DFT results

We ran PBEsol on r²SCAN geometries on the recoil ejection of Cl from the surface of dimerized Si(100) (2×1) carrying 3.4 Cl atoms/nm² on former H sites of an adlayer of one H per dimer atom (T = 0 K, cell area A = 1.18 nm², outward recoil ⊥ surface, outermost Cl bound to 1 surface Si) (remark: the same calculation in r2SCAN missed its lab check on differences between elements' cohesive energies) and found that its neutral Cl removal energy at frozen geometry is 4.38 eV. When the recoil ejection of GeH from the surface of (100) face of Si$_{0.5}$Ge$_{0.5}$ with a dimer reconstruction of 2×1 periodicity and one chemisorbed hydrogen per dimer atom (kick along the outward normal to the group GeH as a whole, which has 1 Ge-Ge and 2 Ge-Si bonds to the surface and whose Ge lies 1.46 Å below the highest atom, 1.22 nm² cell at 0 K) is calculated with r²SCAN+rVV10 on r²SCAN geometries (remark: not checked against measurements), the rigid separation energy of neutral GeH from the surface (no atoms relaxed) is 6.40 eV. When the recoil ejection of F from the surface of initially bare TiN(100), then modified (N replaced by 3 F: 5.6 per nm²) (primary knock-on atom F, 0.02 Å deeper than the outermost atom, 1 F–Ti bond to the slab, directed along the normal toward vacuum, 0.71 nm² cell, 0 K) is calculated with r²SCAN+rVV10 on r²SCAN geometries (remark: not checked against measurements), the neutral F removal energy at frozen geometry is 6.27 eV. We ran r²SCAN+rVV10 on r²SCAN geometries on the recoil ejection of Cl from the surface of β-Si3N4(0001) with 6.0 NH2 and 6.0 NH per nm², then modified (added HCl: 0.7 per nm²) (kick along the outward normal to the Cl atom, which has no covalent bonds to the surface and is outermost, 1.50 nm² cell at 0 K) (remark: not checked against measurements; it's an ion on the surface but leaves neutral, so this includes moving an electron) and found that its neutral Cl removal energy at frozen geometry is 5.53 eV. We ran DFT (r2SCAN) on the recoil ejection of O from the surface of bare MgO(100) (kick 25° from the outward normal at a random open azimuth to the O atom, which has 5 O-Mg bonds to the surface and is outermost, 1.41 nm² cell at 0 K) (remark: not checked against measurements) and found that its neutral O removal energy at frozen geometry is 9.51 eV. We ran DFT (r2SCAN) on the recoil ejection of Br from the surface of initially bare monoclinic HfO2(-111), then modified (O replaced by 2 Br: 3.1 per nm²) (T = 0 K, cell area A = 1.31 nm², outward recoil ⊥ surface, outermost Br bound to 1 surface Hf) (remark: not checked against measurements) and found that its neutral Br removal energy at frozen geometry is 4.93 eV. When the recoil ejection of H from the surface of α-cristobalite SiO2(101) with 2.4 OSiMe3 and 2.4 OH per nm² (T = 0 K, cell area A = 1.63 nm², outward recoil ⊥ surface, outermost H bound to 1 surface C) is calculated with HSE06 on r²SCAN geometries (remark: not checked against measurements), the neutral H removal energy at frozen geometry is 4.87 eV.